At the G0W0@ωB97X-D3(BJ)//ωB97X-D3(BJ) level, gaseous ZnMe(CH2Ph) (name: (benzyl)(methyl)zinc) (remark: not checked against measurements) shows a negative of the energy of occupied level 20 relative to vacuum, counted from the highest, degenerate levels grouped of 21.4 eV, a negative of the energy of occupied level 21 relative to vacuum, counted from the highest, degenerate levels grouped of 21.6 eV, a negative of the energy of occupied level 22 relative to vacuum, counted from the highest, degenerate levels grouped of 23.3 eV, a negative of the energy of occupied level 23 relative to vacuum, counted from the highest, degenerate levels grouped of 23.9 eV and a negative of the energy of occupied level 24 relative to vacuum, counted from the highest, degenerate levels grouped of 26.2 eV.
At the G0W0@ωB97X-D3(BJ)//ωB97X-D3(BJ) level, gaseous GaBr3(py) (name: tribromo(pyridine)gallium) (remark: not checked against measurements) shows a negative of the energy of occupied level 20 relative to vacuum, counted from the highest, degenerate levels grouped of 26.7 eV, a negative of the energy of occupied level 21 relative to vacuum, counted from the highest, degenerate levels grouped of 26.7 eV, a negative of the energy of occupied level 22 relative to vacuum, counted from the highest, degenerate levels grouped of 26.8 eV and a negative of the energy of occupied level 23 relative to vacuum, counted from the highest, degenerate levels grouped of 30.9 eV.
At the G0W0@ωB97X-D3(BJ)//ωB97X-D3(BJ) level, gaseous Sn(iPr)(NMe2)3 (name: tris(dimethylamido)(isopropyl)tin) (remark: not checked against measurements) shows a negative of the energy of occupied level 20 relative to vacuum, counted from the highest, degenerate levels grouped of 20.2 eV, a negative of the energy of occupied level 21 relative to vacuum, counted from the highest, degenerate levels grouped of 22.5 eV, a negative of the energy of occupied level 22 relative to vacuum, counted from the highest, degenerate levels grouped of 24.8 eV and a negative of the energy of occupied level 23 relative to vacuum, counted from the highest, degenerate levels grouped of 27.0 eV.